Calculated properties

r2SCAN-D4//ωB97X-D3(BJ) gives gas-phase AlFBr$_2$ fragmenting into AlBr$_2$ and atomic fluorine (remark: not checked against measurements) an energy required to break the bond at T = 0 K of 6.39 eV.

HISS predicts that an N vacancy with added O near the interface of SiO2 on the polar faces of GaN (1.3 Å into the GaN from interface 1, the Ga face, (0001), of GaN against SiO2) (remark: one site in one model; the defect moves or rebonds away from this site; includes a wider rearrangement of the stack; its rebonding leaves an atom further out short of a bond; not checked against measurements) has a reaction energy ΔE of passivation by atom exchange with O$_2$ molecules, for a Fermi level in the middle of the GaN band gap (ΔE < 0 if exothermic) of -4.11 eV and a passivation reaction energy (negative if exothermic) from H2O, releasing H2 (Fermi level at mid-gap of GaN) of -1.35 eV.